DFT results

Ru_{i} in 4H-SiC (P63mc) (4H polytype, charge +1, spin 1/2, about Cs symmetry, nucleus: C with 4 Si at 1.86 to 1.98 Å and 1 Ru at 2.35 Å, 2.35 Å from the atom with the most spin) was studied in r2SCAN on HSE06 geometries, where its N↑ − N↓ in the atom's Voronoi cell equals 0.065 electrons.

a shorted capacitor of polar (Pca21) Hf0.5Zr0.5O2 (001) between RuAl(110) electrodes (8 cation planes thick, ordered alloy, CsCl-type RuAl strained to fit the film, abrupt single-domain model, polarization counted from cubic fluorite, with 1/2 N added for each outermost cation at its top interface) was studied in TASK on r2SCAN+rVV10 geometries (remark: not checked against measurements), where its ferroelectric modulation of the two-interface mean electron barrier (P↑ minus P↓) equals -0.24 eV.

The P_{Si}–F_{O} pair in zircon-type HfSiO4 (charge -4, C1 symmetry, local vibrational mode: the 3rd highest of 3, mostly of atoms other than the defect's P and F, in a phonon gap) was studied in PBEsol at r2SCAN's lattice (remark: its lab check passed, but had no case like this; may lie within the host's longitudinal optical band), where its harmonic vibrational frequency equals 682 cm-1.

initially bare CoSi2(111), ending in a Si-Co-Si trilayer, after adsorbing 12.8 Cl per nm² (1.10 nm² cell) was studied in r2SCAN+rVV10 (remark: a rebuilt layer, which a real surface needn't reach), where its mean Bader charge before modification of surface Co bonded to 1 Cl of the added atoms equals -1.02 e, its Q_Bader (mean, after modification) of surface Co bonded to 1 added Cl equals -0.50 e, its initial mean bond distance to back-bonded Si neighbours, intact bonds, for surface Co that takes up 1 added Cl equals 2.290 Å and its post-modification average Co–Si back-bond distance (unbroken bonds) at surface Co sites with 1 added Cl equals 2.331 Å.

Within r2SCAN+rVV10, Mg/Ti co-doped rocksalt Al0.67Sc0.33N with 4.17% Mg and 4.17% Ti on the cation sites (zero stress, one Al28Sc16Ti2Mg2N48 special quasirandom structure (SQS)) is found to have an ECN of Al of 5.8, an average bond length lav of Al of 2.073 Å, an ECN of Sc of 5.9, an average bond length lav of Sc of 2.165 Å, an ECN of Mg of 5.8 and an average bond length lav of Mg of 2.167 Å.

An H atom (of a hydroxyl; nearest O at 0.974 and 2.11 Å; its O has Zn at 2.01 Å (which has 4 O), Zn at 2.08 Å (4 O), Zn at 2.14 Å (5 O)) at interstitial H (charge +1; as a hydroxyl; nearest metals Zn at 2.5 Å, Zn at 2.5 Å, Zn at 2.5 Å, Zn at 2.6 Å and Zn at 2.8 Å) in amorphous phase of In-Ga-Zn-O with 5:1:6 cation stoichiometry was studied in HSE06 on r2SCAN geometries (remark: such values missed their lab check, which had only other elements; a learned potential made the glass; includes a lasting rearrangement of the glass), where its nuclear quadrupole coupling constant C_Q of ²H equals 0.274 MHz and its asymmetry parameter of the nuclear quadrupole interaction equals 0.01.

Ta4Pd3Te16 (C2/m) (r2SCAN structure, axes b < c < a) was studied in HSE (remark: without dispersion, so weakly bound layers or chains may lie too far apart), where its mean Fermi velocity vF equals 4.37 ×10⁵ m/s.

Within rev-vdW-DF2//r2SCAN+rVV10, a neutral Sb atom on As's site in clean GaAs(110) surface under −3.0% in-plane strain (A = 1.27 nm² per surface cell) (remark: r2SCAN+rVV10 missed its lab check) is found to have a ΔE_seg from layer 6 to the surface layer, negative when the atom prefers the surface layer of -0.49 eV, a subsurface segregation energy from layer 6 to layer 2, negative if favored of -0.11 eV, a segregation energy, 6th atomic layer → 3rd atomic layer (negative = favourable) of -0.11 eV and a ΔE(6→4), negative when favorable of -0.01 eV.